1. Li2RhIn (space group No. 216), r2SCAN lattice parameters and atomic positions: r²SCAN + Boltzmann transport with a constant relaxation time (remark: this method missed its lab check on Hall coefficients for a constant mean free path; the mean Hall coefficient's sign depends on the scattering that is assumed) normal Hall coefficient at 295 K (low field, negative for n-type conduction) 0.429 ×10⁻¹⁰ m³/C
2. LaPd2Si2 (space group No. 139), r2SCAN lattice parameters and atomic positions: HSE06 + Boltzmann transport with a constant mean free path (remark: the same calculation in r2SCAN missed its lab check) normal Hall coefficient at 295 K (low field along a, negative for n-type conduction) 1.67 ×10⁻¹⁰ m³/C, low-field ordinary Hall coefficient RH at 295 K for B ∥ c -1.53 ×10⁻¹⁰ m³/C, orientationally averaged weak-field ordinary Hall coefficient at 295 K 0.600 ×10⁻¹⁰ m³/C